Calculated properties

ordered W0.5Mo0.5S1.5Se0.5 (space group P3m1, trigonal), +2% isotropic strain within the (0001) plane by LDA → hole effective mass (harmonic mean over directions) 0.646 m_0
ordered Cd0.25Mg0.75S (space group P3m1, trigonal) by PBEsol → hole effective mass (harmonic mean over directions) 0.595 m_0
lead sesquioxide (space group Cmcm, orthorhombic), uniaxial strain ε = +2% along [100] by PBE+D3 (remark: doubtful) → hole effective mass (harmonic mean over directions) 1.350 m_0
Sc2AsPO8 (space group I-4m2) by r2SCAN → hole effective mass (harmonic mean over directions) 3.347 m_0
LuYLa2O6 (space group Pm, monoclinic), uniaxial strain ε = -1.5% along [100] by PBE (remark: doubtful) → hole effective mass (harmonic mean over directions) 6.364 m_0
rutile nickel(II) fluoride, +0.8% isotropic strain within the (001) plane by PBE → hole effective mass (harmonic mean over directions) 5.802 m_0, maximum local spin moment 1.641 μB [measured: unstrained NiF2 (rutile, P42/mnm): ordered moment = 2 μB (for Ni)]
ordered HfS1.5Se0.5 (space group P3m1, trigonal), +3% isotropic strain within the (0001) plane by PBE+D3(BJ) → hole effective mass (harmonic mean over directions) 0.650 m_0, E(ε) − E(0) 17.68 meV per atom, mean in-plane stress σ_∥ (positive = tensile) 4.345 GPa
SrCaTiZrO6 (space group F-43m) by PBE (remark: doubtful) → hole effective mass (harmonic mean over directions) 1.250 m_0
ordered Mg0.5Cd0.25Zn0.25S (space group Pm, monoclinic) by PBEsol → hole effective mass (harmonic mean over directions) 0.445 m_0
ordered In0.4Ga0.4Al0.2N (space group Imm2, orthorhombic), +2% isotropic strain within the (001) plane by PBE → hole effective mass (harmonic mean over directions) 0.280 m_0
indium(III) oxide (space group C2/m, monoclinic), +1% isotropic strain within the (100) plane by r²SCAN+D4 (remark: doubtful) → hole effective mass (harmonic mean over directions) 2.338 m_0
Sc2AlN3 (space group Immm) by r2SCAN → hole effective mass (harmonic mean over directions) 0.404 m_0, shear modulus (VRH average) 163.1 GPa, aggregate Young's modulus Y (VRH) 394.1 GPa, VRH Poisson's ratio 0.208, v_L (polycrystal) 10.24 km/s
RbCsMg2F6 (space group P4/mmm) by LDA (remark: doubtful) → hole effective mass (harmonic mean over directions) 2.101 m_0
Zn3Pb2S4Se (space group R3m, rhombohedral) by r2SCAN → hole effective mass (harmonic mean over directions) 0.415 m_0
CuAu-ordered Al0.5In0.5As (space group P-4m2, tetragonal), +2.4% isotropic strain within the (001) plane by PBEsol → hole effective mass (harmonic mean over directions) 0.100 m_0, E(ε) − E(0) 7.690 meV per atom, mean in-plane stress σ_∥ (positive = tensile) 1.987 GPa
NbLaBa2O6 (space group C2/m, monoclinic), -1% isotropic strain within the (001) plane by PBEsol (remark: doubtful) → hole effective mass (harmonic mean over directions) 3.506 m_0
Cu2InGaO4 (space group C2/m), +2% uniaxial strain along [001], other dimensions held by PBEsol (remark: doubtful) → hole effective mass (harmonic mean over directions) 2.460 m_0
SiBr4 (space group P21/c) by r2SCAN → hole effective mass (harmonic mean over directions) 2.527 m_0
ordered In0.5Ga0.5AlO3 (space group Cm, monoclinic), -1.5% isotropic strain within the (010) plane by PBEsol → hole effective mass (harmonic mean over directions) 2.485 m_0, E(ε) − E(0) 5.515 meV per atom, mean in-plane stress σ_∥ (positive = tensile) -5.228 GPa
FeBi2LaO6 (space group R3, rhombohedral) by PBE (remark: doubtful) → hole effective mass (harmonic mean over directions) 2.147 m_0
ordered Hf0.5Ti0.5O2 (space group C2/m, monoclinic) by r2SCAN → hole effective mass (harmonic mean over directions) 3.335 m_0
Au6AgRbS4 (space group Cm, monoclinic), uniaxial strain ε = +1% along [010] by PBE → hole effective mass (harmonic mean over directions) 1.883 m_0, E(ε) − E(0) 1.193 meV per atom, uniaxial stress (tension positive) 1.411 GPa
Sr4ZrTi3O12 (space group Pmmm), at 2 GPa by PBE → hole effective mass (harmonic mean over directions) 1.278 m_0
Ca2SrF6 (space group P-3m1, trigonal) by r2SCAN → hole effective mass (harmonic mean over directions) 2.567 m_0, shear modulus (VRH average) 39.35 GPa, aggregate Young's modulus Y (VRH) 102.0 GPa, C11 131.0 GPa, C12 57.20 GPa
alpha-PbO2-type magnesium hydride, -2% isotropic strain within the (001) plane by PBEsol → hole effective mass (harmonic mean over directions) 1.446 m_0
chromium disilicide (space group P6_422, hexagonal), [0001] axis strained by +2.4%, remaining dimensions unchanged by PBEsol → hole effective mass (harmonic mean over directions) 1.104 m_0, E(ε) − E(0) 8.370 meV per atom, uniaxial stress (tension positive) 9.443 GPa [measured: unstrained CrSi2 (C40, P6222): hole mass = 3.2 m_e (density-of-states)]
LiLaV2O7 (space group I-4m2), +2% uniaxial strain along [110] by PBEsol (remark: doubtful: the gap is so narrow that the bands may be inverted) → hole effective mass (harmonic mean over directions) 1.401 m_0
HgInAsS3 (space group Cc, monoclinic), +1.5% isotropic strain within the (001) plane by PBE → hole effective mass (harmonic mean over directions) 0.583 m_0, E(ε) − E(0) 0.436 meV per atom, mean in-plane stress σ_∥ (positive = tensile) 0.215 GPa
TiSiC2 (space group R3m, rhombohedral) by optB88-vdW → hole effective mass (harmonic mean over directions) 1.418 m_0
tetragonal PTO (space group P4mm, tetragonal) by PBE → hole effective mass (harmonic mean over directions) 0.598 m_0
TiCuLi2NaSe4 (space group P-42m, tetragonal) by r2SCAN (remark: doubtful) → hole effective mass (harmonic mean over directions) 1.573 m_0
ZrGe2O6 (space group C222, orthorhombic) by r2SCAN (remark: doubtful) → hole effective mass (harmonic mean over directions) 3.450 m_0